crystal  system  theory  remark  kinetic energy of the reflected O [eV]  share of its energy that the reflected O keeps [%]
clean m-HfO2(-111)  one impact of a neutral 5 eV O atom, incident along the normal, aimed at a point 0.1 Å from the highest Hf atom, on a line that passes 1.69 Å from O at the top and 0.10 Å from Hf 0.9 Å below the top, slab at 0 K  r2SCAN molecular dynamics  not checked against measurements; the total energy wasn't well conserved; one trajectory, not a mean  1.84  36.7